compound & space group & system & theory & remark & defect formation energy [eV] \\
\hline
SrAs & P6̄m2, no. 187 & neutral He interstitial, 32-atom supercell, As-rich conditions & GGA-PBEsol & - & 0.4 \\
YHfNi₂Al₄ & Amm2, no. 38 & neutral vacancy on the Y sublattice, 32-atom cell, μi = μi(pure element) & r2SCAN+rVV10 & - & 3.6 \\
Hf₃TiS₅Se₃ & - & neutral vacancy on the Hf sublattice (site 2 of 3) in a sheet, 36-atom cell, μi = μi(pure element) & r²SCAN & doubtful & 7.7 \\
NaHgBiF₆ & P3, no. 143 & neutral H interstitial, 27-atom cell, μi = μi(pure element) & PBEsol+D3 & doubtful: it includes the strain energy of another functional's geometry & 0.6 \\
LaZrTaN₃ & P2₁/m, no. 11 & neutral antisite La on the Zr sublattice, 24-atom cell, μi = μi(pure element) & r²SCAN & - & 2.0 \\
CuAsSe₂ & Pnma, no. 62 & neutral antisite Cu on the As sublattice, 32-atom cell, μi = μi(pure element) & DFT-LDA & doubtful: it includes the strain energy of another functional's geometry & 0.4 \\
Cd₅ZnS₅Se & Cm, no. 8 & neutral Li interstitial, 36-atom cell, μi = μi(pure element) & HSE & doubtful: it includes the strain energy of another functional's geometry & 0.4 \\
MgLaPt & P31m, no. 157 & neutral vacancy on the Mg sublattice, 27-atom cell, μi = μi(pure element) & r2SCAN+SOC & doubtful: it includes the strain energy of another functional's geometry & 1.3 \\
In7GaAsSb7 & P1 & neutral In vacancy (site 5 of 7), 48-atom cell, from the pure elements & GGA-PBEsol & - & 2.7 \\
La₁₀In₃Sb₃ & P6̄2m, no. 189 & neutral vacancy on the In sublattice, 32-atom cell, μi = μi(pure element) & GGA-PBEsol & - & 1.9 \\
ZnAs2 & I4122 & neutral Zn-on-As antisite, 24-atom cell, Zn-rich & DFT-LDA & doubtful & 2.0 \\
Ti₂WGe₂ & P4/mbm, no. 127 & neutral vacancy on the Ti sublattice, 30-atom cell, μi = μi(pure element) & r²SCAN & - & 2.9 \\
CsNa₂P & Pmmn, no. 59 & neutral vacancy on the P sublattice, 32-atom cell, μi = μi(pure element) & HSE & doubtful: it includes the strain energy of another functional's geometry & 2.7 \\
Si₄CGe₃ & Pmm2, no. 25 & neutral antisite Si on the Ge sublattice (site 2 of 2), 32-atom cell, μi = μi(pure element) & GGA-PBEsol & doubtful: it includes the strain energy of another functional's geometry & -0.1 \\
TiRu₄Al₃ & I4/mmm, no. 139 & neutral vacancy on the Ti sublattice, 32-atom cell, μi = μi(pure element) & GGA-PBEsol & - & 5.2 \\
Ba₂Pd₆AlB & C2/m, no. 12 & neutral vacancy on the Pd sublattice, 30-atom cell, μi = μi(pure element) & r2SCAN+rVV10 & doubtful: it includes the strain energy of another functional's geometry & 1.5 \\
TaNb₂W₃C₃ & P3m1, no. 156 & neutral antisite Nb on the Ta sublattice, 36-atom cell, μi = μi(pure element) & PET-OMAD-S (machine-learned potential) & - & 0.1 \\
MnPd₆In & P4/mmm, no. 123 & neutral antisite Pd on the In sublattice, 32-atom cell, μi = μi(pure element) & HSE & doubtful: it includes the strain energy of another functional's geometry & 2.0 \\
Ru₂RhNi₂Al₅ & P4mm, no. 99 & neutral vacancy on the Ru sublattice (14-fold site), 40-atom cell, μi = μi(pure element) & MACE-MPA-0 (machine-learned potential) & - & 1.3 \\
OsCl₄ & Cmmm, no. 65 & neutral vacancy on the Cl sublattice (2-fold site), 30-atom supercell, Os-rich conditions & r2SCAN+D3(BJ) & - & 2.3 \\
Zr₂Sn₂S₃Se₅ & P3m1, no. 156 & neutral vacancy on the Se sublattice (site 5 of 5), 36-atom cell, μi = μi(pure element) & r²SCAN & doubtful: it includes the strain energy of another functional's geometry & 3.3 \\
Pb₃SnS₄ & P2₁/m, no. 11 & neutral vacancy on the Pb sublattice (site 3 of 3), 32-atom cell, μi = μi(pure element) & GGA-PBEsol & - & 1.5 \\
Ti₂MnRh₂CuGa₂ & P4̄m2, no. 115 & neutral antisite Mn on the Ga sublattice, 32-atom cell, μi = μi(pure element) & r²SCAN & - & 1.1 \\
Pt₂BiTe₃ & P3̄m1, no. 164 & neutral vacancy on the Te sublattice, 36-atom cell, μi = μi(pure element) & HSE & doubtful: it includes the strain energy of another functional's geometry & 1.9 \\
Sr₃Ir₄Sn₄ & I4̄2m, no. 121 & neutral antisite Ir on the Sn sublattice, 33-atom cell, μi = μi(pure element) & HSE & doubtful: it includes the strain energy of another functional's geometry & 1.6 \\
Mn5B3 & Fmmm & neutral B vacancy (9-fold site), 32-atom cell, Mn-rich & r2SCAN+rVV10 & - & 1.4 \\
Hf₂TiZrO₈ & I4̄, no. 82 & neutral vacancy on the Ti sublattice, 48-atom cell, μi = μi(pure element) & GGA-PBEsol & - & 15.4 \\
In₇As₅Sb₂ & Cm, no. 8 & neutral vacancy on the Sb sublattice (site 1 of 2), 42-atom cell, μi = μi(pure element) & vdW-DF2 & doubtful: it includes the strain energy of another functional's geometry & -0.2 \\
LiCaGaF₆ & P312, no. 149 & neutral vacancy on the F sublattice, 27-atom cell, μi = μi(pure element) & vdW-DF-cx & doubtful: it includes the strain energy of another functional's geometry & 6.1 \\
WMo₃S₂Te₆ & Cm, no. 8 & neutral vacancy on the Te sublattice (site 3 of 6), 24-atom cell, μi = μi(pure element) & HSE & doubtful: it includes the strain energy of another functional's geometry & 3.0 \\
BaOsTeO₆ & P312, no. 149 & neutral Ne interstitial, 27-atom cell, μi = μi(pure element) & DFT-LDA & doubtful: it includes the strain energy of another functional's geometry & 0.4 \\
SrRhGe₂Si & I4mm, no. 107 & neutral vacancy on the Ge sublattice, 25-atom cell, μi = μi(pure element) & GGA-PBEsol & - & 2.1 \\